First-principles data

formula	symmetry	method	formation energy per atom [eV/atom]
SnMg₇	I4/mmm	r2SCAN	-0.06